Computed values

Calculations on an O atom (bonded to 2 In and 2 Ga; 3.06 Å from the defect) at an O vacancy with one H 3.3 Å away (charge -1; as H on metal; the missing O was bonded to 1 In and 2 Ga; the metals nearest to the vacant site are In at 1.5 Å, Ga at 1.7 Å, Ga at 2.7 Å, Ga at 3.5 Å and In at 3.7 Å) in amorphous In-Ga oxide (In:Ga = 1:1) with DFT-r2SCAN (remark: such values missed their lab check; a learned potential made the glass; metals trap two of the electrons, and in HSE06 such forms are almost never as stable as charge +1) yield a C_Q (e²qQ/h) of ¹⁷O of -2.55 MHz and an asymmetry parameter η of the electric field gradient tensor of 0.75.